Calculated properties

Crystal, Space group, System, Method, Remark, ΔV/V [%]
GeZr4O10, "I4/mmm, tetragonal", 16 GPa, PBEsol, -, -5.660
ordered Sn0.2Si0.8C, "R3m, rhombohedral", 6 GPa, PBE, -, -2.959
Cu2ZnSnO4, P4mm, at 3 GPa, r2SCAN+D3(BJ), -, -7.400
PbZnSSe, "P3m1, trigonal", 6 GPa, PBE, -, -11.74
In2SbF, "P-6m2, hexagonal", 2 GPa, rev-vdW-DF2, -, -6.501
Nb2Se5, "I4/mmm, tetragonal", 4 GPa, PBEsol, -, -11.91
CdSnO2, "P4mm, tetragonal", 1 GPa, r2SCAN+D3(BJ), -, -2.706
PbZn2PSb, "P4mm, tetragonal", 1 GPa, r²SCAN, -, -2.122
YScAlN3, "I4mm, tetragonal", 6 GPa, PBE, -, -3.300
wurtzite gallium nitride, "P6_3mc, hexagonal", 12 GPa, PBEsol, -, -5.473
CeIr5, P6/mmm, at 15 GPa, r²SCAN, -, -5.057
SrPbBr4, "P4/nmm, tetragonal", 2 GPa, r2SCAN+D3(BJ), -, -8.072
Hf2Ta3C5, "R-3m, rhombohedral", 4.5 GPa, PBE, -, -1.498
WMoN2Br2, P-6m2, at 5 GPa, PBE+D3(BJ), -, -4.210
SnCdS2, "P4mm, tetragonal", 1.5 GPa, rev-vdW-DF2, -, -6.283
HfZr2TiSe8, "R3m, rhombohedral", 6 GPa, PBEsol, -, -6.245
BaPbO2S, "P4/mmm, tetragonal", 4.5 GPa, PBE, -, -5.524
Bi2TiAlO6, "P4/mmm, tetragonal", 6 GPa, r²SCAN, -, -2.799
AuAgZn6, R-3m, at 5 GPa, PBE, -, -4.877
Zn2PH, "P-6m2, hexagonal", 6 GPa, r²SCAN, -, -6.806
tetragonal bismuth chloride oxide, "P4/nmm, tetragonal", 4 GPa, PBE+D3(BJ), -, -5.704
PtCu, "P4/mmm, tetragonal", 9 GPa, PBEsol, -, -3.600
α-V2O5, Pmmn, at 0.5 GPa, PBE+D3(BJ), -, -1.222
ordered InSe0.5S0.5, "P6_3mc, hexagonal", 1 GPa, PBE+D3(BJ), -, -3.212
VSn2S6, "P-3m1, trigonal", 2 GPa, rev-vdW-DF2, -, -5.168
InScZnO4, "R3m, rhombohedral", 12 GPa, LDA, -, -6.063
Ga4Al2N3P3, "P3m1, trigonal", 9 GPa, PBEsol, -, -6.606
BaCrSb2, "I4/mmm, tetragonal", 2 GPa, PBE, -, -4.436
KLaHf2Se6, "P4/mmm, tetragonal", 8 GPa, PBE, -, -9.642
TaSi4C3Ge2, P3m1, at 0.5 GPa, rVV10, -, -0.556
TaW2Mo2C5, "P3m1, trigonal", 1.5 GPa, PBE, -, -0.427
Sr2HfMnO6, "P4/mmm, tetragonal", 10 GPa, PBEsol, not the ground state, -4.958